{"formula": "adsorbate-free α-Al2O3(0001) surface", "case": "reaction BCl3 → BCl2* + Cl* (dissociative adsorption), 1.37 nm² cell", "xc": "ωB97M-V//r2SCAN+rVV10", "remark": "r2SCAN+rVV10 missed its lab check on barriers", "transition-state energy relative to the adsorbed state [eV]": 0.07, "transition state energy with respect to the isolated reactants [eV]": -2.02}
{"formula": "aluminum nitride", "case": "Si-vacancy pair (SiAl–VN), charge -3, spin 1/2, about Cs symmetry, nucleus: Al with 4 N at 1.83 to 2.03 Å, 2.77 Å from the atom with the most spin", "xc": "r2SCAN on HSE06 geometries", "remark": "the isotropic part lacks core polarization", "a_iso(²⁷Al) [MHz]": -5.90, "axial part b of the aluminum-27 hyperfine interaction (A∥ = A_iso + 2b) [MHz]": 0.27}
{"formula": "AlSb(110) clean surface", "case": "reaction CCl4(g) → CCl3* + Cl* (dissociative adsorption; CCl3 goes to the Sb atom and Cl to the Al atom) at two bonded surface atoms (bare Al and bare Sb), 1.61 nm² cell", "xc": "r2SCAN+rVV10", "formed C-Sb bond length in the final state (FS) [Å]": 2.24, "formed Cl-Al bond length in the final state (FS) [Å]": 2.13}
{"formula": "short-circuited Mo(110)/Pca2_1-Hf0.5Zr0.5O2(001)/Mo(110) heterostructure", "case": "8 cation planes thick, ordered alloy, bcc Mo strained to fit the film, abrupt single-domain model, polarization counted from cubic fluorite, with Pt in place of the metal of the electrode's first plane at its top interface", "xc": "PBEsol with a finer k-mesh on r2SCAN+rVV10 geometries", "remark": "not checked against measurements; an electrode reconstructed", "energy difference between the two polarisation directions (upward minus downward) [J/m^2]": -1.18}
{"formula": "amorphous gallium zinc oxide with an atomic Ga:Zn ratio of 1:5", "case": "O atom (neighbours Zn at 1.88 Å (which has 3 O), Zn at 1.96 Å (4 O), Zn at 2.00 Å (4 O), Zn at 2.08 Å (4 O)), defect-free, quenched sample 4, 1 eV broadening, energy scale calibrated to ZnO's measured peak", "xc": "LAK with a full core hole on r2SCAN geometries", "remark": "such values missed their lab check; a learned potential made the glass", "oxygen K-edge XAS onset (0.25 Mb cross-section threshold) [eV]": 531.79, "O K-edge absorption centroid position in the 528–548 eV window [eV]": 538.58, "location of the 1st of 5 maxima in the O K-edge absorption cross-section [eV]": 533.3, "O K-edge XAS peak position (peak 2 of 5) [eV]": 534.7, "O K-edge absorption peak energy (3rd of 5 peaks) [eV]": 537.2, "energy of the 4th of 5 peaks in the oxygen K-edge X-ray absorption spectrum [eV]": 541.3}
{"formula": "bulk diffusion of P in Rh", "xc": "RPBE", "remark": "the same calculation in r2SCAN missed its lab check", "migration energy of the P–vacancy pair on Rh sites [eV]": 0.65, "migration barrier of the P interstitial or interstitialcy [eV]": 1.97}
{"formula": "HfZrO4", "sg": "Pc", "case": "Ag on Hf's site, polar orthorhombic phase, Hf and Zr in alternate (001) planes, charge 0, spin 1/2, about C1 symmetry, nucleus: Hf with 8 O at 2.04 to 2.69 Å, 2.69 Å from the atom with the most spin", "xc": "DD-PBE0 on HSE06 geometries", "atomic spin population (Voronoi partitioning) [electrons]": -0.008}
{"formula": "MoSi2(110) surface step CNH2(a) → CNH(a) + H(a) (tetragonal phase, Mo/Si-terminated)", "xc": "RPBE//rev-vdW-DF2", "activation energy (E_a) relative to the adsorbed reactant state [eV]": 1.23}
{"formula": "bixbyite indium oxide", "case": "Hg on the In site (HgIn), on the In site with 6 O neighbours at a mean 2.19 Å, net spin 0 μB at charge +1 and 1 μB at charge 0", "xc": "DD-r2SCAN", "remark": "a lower electronic state was found; such barriers missed their lab check, and real ones can be far lower", "Marcus barrier for electron capture in charge state +1 [eV]": 0.43}
{"formula": "PtAl2", "sg": "Fm-3m", "case": "fluorite-type structure, in tension along [210], other stresses relaxed", "xc": "RPBE", "remark": "past the first instability in r2SCAN", "Cauchy stress at 10% tensile strain [GPa]": 9.35, "Cauchy stress at 12.5% tensile strain [GPa]": 11.4, "Cauchy stress at 15% tensile strain [GPa]": 13.5, "Cauchy stress at 17.5% tensile strain [GPa]": 15.6, "Cauchy stress at 20% tensile strain [GPa]": 17.7, "Cauchy stress at 22.5% tensile strain [GPa]": 19.4}
{"formula": "monoclinic β-Ga2O3 (C2/m) with 4.17% of the Ga atoms replaced by Ta (1.6×10²¹ cm⁻³)", "case": "periodic array of neutral dopants, site beside 6 O, at the undoped r2SCAN lattice, site symmetry m, no spin-orbit coupling", "xc": "r2SCAN meta-GGA", "remark": "the same calculation in HSE06 missed its lab check", "optical (conductivity) effective mass of electrons in the a direction (undoped host, RBA, same carrier density) [m_0]": 0.501, "rigid-band electron optical mass along [010] of the dopant-free host at the same carrier concentration [m_0]": 0.479, "m*_opt ⊥ ab (rigid-band model of the undoped host at the same electron density) [m_0]": 0.475}
{"formula": "silica", "sg": "#92", "case": "α-cristobalite structure, in shear on (001) along [010], other stresses relaxed", "xc": "DFT (PBEsol)", "true shear stress at a shear strain of 1.4% [GPa]": 0.98, "true shear stress at a shear strain of 2.4% [GPa]": 1.70, "true shear stress at a shear strain of 3% [GPa]": 2.06, "true shear stress at a shear strain of 3.5% [GPa]": 2.39, "true shear stress at a shear strain of 4.4% [GPa]": 2.84}